Simulation summary

Within DFT-PBEsol, tetragonal Sn2HgBeAs4 [I-4, tetragonal] (remark: without LO-TO splitting) is found to have a highest zone-center phonon frequency of 486 cm-1. Within MS1, rhombohedral VMo2C2 [R-3m, rhombohedral] is found to have a formation energy of -0.16 eV/atom. Within DFT (r2SCAN), rhombohedral TaBTe [R-3m, rhombohedral] is found to have a density of states within about 0.2 eV of the Fermi level of 0.152 states/eV per atom. monoclinic PtPdBa2H8 [C2/m, monoclinic] was studied in PET-MAD-S 1.6 (machine-learned potential), where its volume equals 14.1 Å³/atom. trigonal GaAl3N3Bi [P3m1, trigonal] was studied in BEEF-vdW, where its formation energy equals -0.85 eV/atom. Within PET-MAD-S 1.6 (machine-learned potential), trigonal RhMgTlI6 [P312, trigonal] is found to have a lowest optical phonon at the zone centre (negative if imaginary) of 21.75 cm⁻¹. Within DFT (LDA), NiZrO3 [R-3] (+1.5% biaxial strain in the (10-10) plane) is found to have a largest spin moment on one atom of 1.515 μB. Within DFT (r2SCAN), tetragonal In2AuAg3Y2 [P-4m2, tetragonal] is found to have a theoretical band gap of 0.00 eV. rhombohedral MgCd3S2Te2 [R3m, rhombohedral] was studied in DFT-PBEsol, where its bulk modulus equals 47 GPa. Within DFT (r2SCAN), monoclinic Cu2SiS3 ((001) plane strained biaxially by +3%) is found to have a static dielectric constant of 9.9. trigonal Mg8SeTe7 [P3m1, trigonal] was studied in DFT (r2SCAN), where its lowest optical phonon at the zone centre (negative if imaginary) equals 18.99 cm⁻¹. tetragonal AlRb2H5 [P4/mmm, tetragonal] was studied in DFT (LDA), where its elastic constant C13 equals 14.68 GPa, its elastic constant C33 equals 66.76 GPa, its elastic constant C44 equals 23.29 GPa, its Poisson's ratio (Hill average) equals 0.199, its longitudinal speed of sound in a polycrystal equals 4.266 km/s and its transverse speed of sound in a polycrystal equals 2.615 km/s.